DFT results

According to BLYP+U, a sheet of PuBr3 has a magnetic moment per atom of 1.25 μB per atom.
According to TASK, monoclinic C12F8N4S2 (C2/m) (P = 1.5 GPa) has a calculated Eg^dir of 0.622 eV.
At the MACE-MPA-0 (machine-learned potential) level, trigonal potassium silver manganese chloride KAgMnCl6 (P312) shows a minimum optical phonon frequency ω_min at the Γ point (imaginary modes negative) of 31.72 1/cm.
At the PBEsol level, rhombohedral magnesium lanthanum tantalum oxide Mg2LaTaO6 (R-3) shows an enthalpy of formation of -2.99 eV atom⁻¹.
At the MN15-L level, orthorhombic Ti3W intermetallic (Immm) shows a D(E) averaged from about 0.2 eV below to about 0.2 eV above EF of 1.206 states/eV per atom and an average Fermi velocity of 2.785 10⁵ m/s.
At the r²SCAN level, InAl3P3Sb (Pmm2) shows a largest Al–ligand distance in the first coordination shell of 2.612 Å.
According to PET-MAD-S 1.6+D3(BJ) (machine-learned potential), monoclinic ordered BiPSe2Te0.25S0.75 (Pm) has a minimum optical phonon frequency ω_min at the Γ point (imaginary modes negative) of -138.0 1/cm.
According to PBEsol, orthorhombic Au6AgAl2 intermetallic (Fmmm) has a cell volume per atom of 16.5 Å^3/atom.
At the SevenNet-0+D3(BJ) (machine-learned potential) level, rhombohedral Cd2InSbO6 (R3) shows a cell volume per atom of 12.9 Å^3/atom.
At the LDA (VWN) level, CaMgPF (P4/nmm) shows a calculated E_gap of 1.52 eV.
According to MS2, tetragonal MgScZr intermetallic (I4mm) has a cell volume per atom of 23.3 Å^3/atom.
At the r²SCAN+rVV10 level, CS14 (R-3m) (at 4 GPa) shows a calculated E_gap of 2.43 eV.